First-principles data

With r2SCAN, under hydrostatic pressure, we obtain for Cu2MgSiSe4 [Pmn21] a bulk modulus under hydrostatic pressure of 65 GPa.